First-principles data

Fm-3m CaO(100) on R-3m SrNiF6(10-10) | r²SCAN+rVV10 | ideal work of separation (W$_{sep}$) 0.783 J/m² | shortest distance across the interface 2.38 Å | interface dipole barrier -3.14 eV
cubic TaC(100) on top of orthorhombic Cu$_2$SnTe$_3$(010) | r²SCAN+rVV10 | ideal work of separation (W$_{sep}$) 0.654 J/m² | shortest distance across the interface 2.07 Å | work function of TaC minus that of Cu$_2$SnTe$_3$ -0.956 eV